When the reaction Sc(CH3C(O)CHC(CH2)O)(acac)* → Sc(acac)* + CH3C(O)CHC(CH2)O* on Al/Sc-terminated Al3Sc(111) (acac: acetylacetonate) is calculated with rev-vdW-DF2, the Sc-O bond length in the transition state (breaking bond) is 2.99 Å, the abs(ν_imag) at the TS, rigid slab is 96 cm-1, the Q_ads^TS (Bader, net) is -1.34 e and the zero-point energy contribution to the forward activation barrier is -0.01 eV.